## Si6GeC5 in P31m, +3% shear strain between [1-100] and [0001]
HSE06 results
remark: without LO-TO splitting
highest zone-center phonon: 833 cm⁻¹

## CuInTe2 in I-42d, -1% biaxial strain in the (110) plane
r²SCAN results
remark: without LO-TO splitting
highest zone-center phonon: 174 cm⁻¹

## MgZnS₂ in R3̄m
N12 results
remark: without LO-TO splitting
highest zone-center phonon: 467 cm⁻¹

## Hf₂Ga in I4/mmm
GGA-PBEsol results
remark: without LO-TO splitting
highest zone-center phonon: 172 cm⁻¹

## CaMg₅As₄ in P3̄m1, -4.5% biaxial strain in the (10-10) plane, other dimensions held
HSE12 results
remark: without LO-TO splitting
highest zone-center phonon: 320 cm⁻¹

## Ga₂Al₂N₃Sb in C2
GGA-PBEsol results
remark: without LO-TO splitting
highest zone-center phonon: 625 cm⁻¹

## BaAu2Sn2 in P21/m
HSE06 results
remark: without LO-TO splitting
highest zone-center phonon: 149 cm⁻¹

## Nowotny–Juza LiZnAs
GGA-PBEsol results
remark: without LO-TO splitting
highest zone-center phonon: 332 cm⁻¹

## MgVO3 in Cmcm
PET-OMat-S (machine-learned potential) results
remark: without LO-TO splitting
highest zone-center phonon: 950 cm⁻¹

## TaRu₅Si₄ in P4/mmm, -0.75% biaxial strain in the (110) plane
GGA-PBEsol results
remark: without LO-TO splitting
highest zone-center phonon: 466 cm⁻¹

## NbCu₃ in P6₃/mmc
GGA-PBEsol results
remark: without LO-TO splitting
highest zone-center phonon: 250 cm⁻¹

## Bi₂AsN in P4/mmm, on the lattice of Y2AsN
HSE06 results
remark: without LO-TO splitting
highest zone-center phonon: 176 cm⁻¹

## CdZn₃Se₄ in R3m
Stillinger-Weber (force field) results
remark: without LO-TO splitting
highest zone-center phonon: 329 cm⁻¹

## VNO2F6 in Cmmm, at 1 GPa
optPBE-vdW results
remark: without LO-TO splitting
highest zone-center phonon: 2419 cm⁻¹

## Li₂HgBr₄ in I4̄2m, at 1 GPa
GGA-PBEsol results
remark: without LO-TO splitting
highest zone-center phonon: 344 cm⁻¹

## CsBaF3 in R3c, on the lattice of FrBaF3
HSE06 results
remark: without LO-TO splitting
highest zone-center phonon: 359 cm⁻¹

## ZrPdNiSn in F4̄3m
GGA-PBEsol results
remark: without LO-TO splitting
highest zone-center phonon: 175 cm⁻¹

## RuRh3Al4 in P4/mmm, on the lattice of RuCo3Al4
MACE-MPA-0 (machine-learned potential) results
remark: without LO-TO splitting
highest zone-center phonon: 469 cm⁻¹

## YFe₂Ga₂C in P4/mmm, +1.5% biaxial strain in the (001) plane
PET-OMat-S (machine-learned potential) results
remark: without LO-TO splitting
highest zone-center phonon: 468 cm⁻¹

## Ca₂Pb₃Bi₂O₂ in P4̄m2
vdW-DF-cx results
remark: without LO-TO splitting
highest zone-center phonon: 310 cm⁻¹

## Cd₄HgS₅ in R3m, at 8 GPa
r²SCAN results
remark: without LO-TO splitting
highest zone-center phonon: 339 cm⁻¹

## cubic spinel Ge₂SiN₄, +1% biaxial strain in the (111) plane
r²SCAN results
remark: without LO-TO splitting
highest zone-center phonon: 860 cm⁻¹

## Sc₂C in P3̄m1, +1% biaxial strain in the (0001) plane
HSE06 results
remark: without LO-TO splitting
highest zone-center phonon: 455 cm⁻¹

## ZrAl₂Si₂ in P3̄m1
PET-MAD-S 1.6 (machine-learned potential) results
remark: without LO-TO splitting
highest zone-center phonon: 386 cm⁻¹